DFT results

Sc₃AsSe₂ in C2/m was studied in HSE06 hybrid DFT, where its calculated electronic band gap equals 0.00 eV.